Computed values

Si(100)-(2×1) surface with one OH and one H per dimer (all OH on one side of the dimer row) after substitution of F for OH at 0.8 sites/nm², recoil ejection of F from the surface, single trajectory, F bonded to 1 surface Si atom and 0.59 Å lower than the highest atom, given 6.737 eV of kinetic energy along the outward normal, 1.18 nm² supercell, T = 0 K by r²SCAN molecular dynamics → gain in potential energy (at 6.8 fs) 1.49 eV, gain in potential energy (at 14.87 fs) 3.08 eV, gain in potential energy (at 23.87 fs) 4.15 eV, gain in potential energy (at 34.37 fs) 4.89 eV, gain in potential energy (at 49.37 fs) 5.40 eV, gain in potential energy (at 64.37 fs) 5.49 eV